r²SCAN gives La3Au2Zn4 (C2/m) an ε1 at 633 nm of -10 and an Im(ε) at 633 nm of 13.
r²SCAN predicts that Ni2IrPdAl4 (R-3m) has an ε1 at 633 nm of -5.3 and an Im(ε) at 633 nm of 7.7.
r²SCAN predicts that Rh2PtSn (P4/mmm) has an ε1 at 633 nm of 1.5 and an Im(ε) at 633 nm of 35.
r²SCAN predicts that MgIn2 (Cmcm) has an ε1 at 633 nm of -41 and an Im(ε) at 633 nm of 14.
r²SCAN gives Pu3SnH (Pm-3m) an ε1 at 633 nm of 4.1 and an Im(ε) at 633 nm of 24.
r²SCAN+rVV10 gives Ca3Y3MgTe8 (R-3m) an ε1 at 633 nm of 7.2 and an Im(ε) at 633 nm of 0.50.
r²SCAN predicts that MgPdPtAu (Pmmm) has an ε1 at 633 nm of -3.3 and an Im(ε) at 633 nm of 24.
r²SCAN gives YCu2Zn2 (P4/nmm) an ε1 at 633 nm of -14 and an Im(ε) at 633 nm of 7.1.
r²SCAN gives Ti3SiN2 (P63/mmc) an ε1 at 633 nm of -13 and an Im(ε) at 633 nm of 20.
r²SCAN gives LaPt3Sb (I4mm) an ε1 at 633 nm of 7.0 and an Im(ε) at 633 nm of 14.
r²SCAN predicts that ScCoGa5 (P4/mmm) has an ε1 at 633 nm of 8.2 and an Im(ε) at 633 nm of 22.
r²SCAN predicts that CaInGa3 (Pmn21) has an ε1 at 633 nm of -8.0 and an Im(ε) at 633 nm of 38.